We ran r²SCAN on the Ru(Si) defect in 4H-SiC (lowest-energy configuration for each charge state) (remark: not checked against measurements) and found that its lowest diagonal component of the elastic dipole tensor in its principal axes, for charge state +1 and a Fermi level at the valence band edge (positive if it swells the crystal) is 3.7 eV, its middle of the three eigenvalues of the elastic dipole P, charge state q = +1, Fermi level pinned at the VBM, P > 0 for expansion is 8.0 eV and its maximum principal elastic dipole, charge +1, EF − E_VBM = 0 (positive for expansion) is 8.0 eV.
We ran rev-vdW-DF2 on r²SCAN+rVV10 geometries on isolated ruthenium atom on a free-standing hexagonal BN monolayer with a single boron vacancy (remark: not checked against measurements; leaving the opening costs more) and found that its activation energy for penetration of the sheet from the site where it lands is 2.00 eV.
When atomic H adsorbed on bare hexagonal La2O3(0001) (areal density of adsorbates: 0.83 nm⁻²) is calculated with rev-vdW-DF2//r²SCAN+rVV10 (remark: not checked against measurements), the adsorption energy, defined as E(adsorbate/surface) − E(surface) − E(free adsorbate) is -0.87 eV and the binding energy relative to ½ H2 (negative = more stable than ½ H2) is 1.56 eV.
We ran ωB97M-V/SMD//B3LYP-D4 on the breaking of the Si-N bond by NH2O⁻(aq) in SiN_x modeled as the cluster Si(OH)3-NHSiH3 (3 additional explicit water molecules, 1 M etchant, associative mechanism) (remark: this method missed its lab check) and found that its electronic energy of the product complex relative to the isolated reactants is -100.9 kJ/mol.
We ran LAK on r²SCAN geometries on a Zn atom (bonded to 4 O at 1.89 to 2.06 Å) (the lower in coupling of 2 such) in a-InGaZnO4 (cooling rate 3 K/ps) (defect-free, melt-quenched sample 4) (remark: such values missed their lab check; a learned potential made the glass) and found that its ⁶⁷Zn quadrupolar coupling constant C_Q is -21.8 MHz.
We ran HSE06 on Li2MgTl (#225) (cell and coordinates from the r²SCAN meta-GGA) and found that its mean Fermi velocity vF is 11.6 ×10⁵ m/s.
When acetic acid adsorbed on bare rutile TiO2(110) (coverage 0.87 per nm², intact) is calculated with r²SCAN+rVV10 (remark: at best metastable, as a reacted form is lower in r2SCAN+rVV10), the Bader charge on the adsorbate (net, positive for electron loss) is 0.05 e and the adsorbate-induced shift of the vacuum level is -0.85 eV.
When a Cl atom (bonded to Ta; Cl-Ta 2.35 Å) of intact adsorbed TaCl5 on clean (010)-oriented NiSi surface (Pnma convention, b shorter than a and c) (adsorbed at an areal density of 0.89/nm²) is calculated with r²SCAN ΔSCF on r²SCAN+rVV10 geometries (remark: not checked against measurements; the thin slab distorts; the surface is metastable, as it has a lower form; at best metastable, as a reacted form is lower), the initial-state part of the Cl 2p3/2 shift (relative to Cl bonded to Ta in gaseous TaCl5, 2.27 Å from its heavy neighbour, after adding the adsorbate-free surface's work function) is -1.30 eV.
When an O atom (bonded to 3 Ga; 3.65 Å from the defect) at an O vacancy (charge +2; the missing O was bonded to 1 In and 2 Ga; nearest metals Ga at 2.1 Å, In at 2.1 Å, Ga at 2.2 Å, Ga at 2.6 Å and Ga at 3.4 Å) in amorphous indium gallium oxide with an atomic In:Ga ratio of 1:2 is calculated with LAK on r²SCAN geometries (remark: such values missed their lab check; a learned potential made the glass; includes a lasting rearrangement of the glass), the nuclear quadrupole coupling constant C_Q of ¹⁷O is 5.43 MHz.
We ran B2GP-PLYP-D3(BJ)//ωB97X-D3(BJ) on the gas-phase dissociative ionization e⁻ + CoCl2(NH3) → CoCl2 + NH3⁺ + 2 e⁻ (remark: not checked against measurements) and found that its thermodynamic energy threshold E_thr at 0 K is 11.15 eV.
We ran r²SCAN+rVV10 on a single Sb adatom on the Cu(111) surface (unreacted on the surface) (remark: this method missed its lab check) and found that its energy required to remove the adatom from the surface to vacuum as a free atom is 3.30 eV.
We ran r²SCAN+rVV10//rev-vdW-DF2 on scission of surface-bound CCHCHC(C)O into surface-bound CHCHC and CCO on Rh(211) (remark: not checked against measurements; the slab's lower magnetic state isn't used) and found that its energy of reaction with all species adsorbed separately is -0.06 eV.